Computed values

Formula	Symmetry	Functional	Theoretical band-gap energy [eV]
CoN₄₈W₃₁	Cm	DFT-r2SCAN	0.0
AsSc₃	Pnma	DFT-r2SCAN	0.0
CaCuLuS₃	Pnma	DFT-HSE06	2.3
Pb2Pa2O7	Fd-3m	DFT-HSE06	2.7
Al₂CuNaS₄	Pc	DFT-HSE06	3.6
F₈Ge₃	P2₁/c	evGW0	8.2
C₁₆Ta₁₅	Im3̄m	DFT-r2SCAN	0.0
CuHfInSe₃	Cmcm	DFT-HSE06	0.9
MoSe₁₄V₆	P6₃/m	DFT-HSE06	0.8
Cs₈I₈O₄₈PoSn₇	P312	r²SCANh	3.0
Cs3AuI2	P4/mmm	DFT-HSE06	2.9
Cd₅Fe₆O₁₄	Cmc2₁	DFT-HSE06	2.9
N₃NaZr₂	P6₃/mmc	DFT-r2SCAN	2.2
Ge₈Nb₈Rh₇Ru	F4̄3m	DFT-r2SCAN	0.0
Rb3ThSbO6	R-3c	DFT-r2SCAN	2.7
ordered Cs₂Mg₀.₅Cd₂.₅Te₄	I222	DFT-HSE06	2.6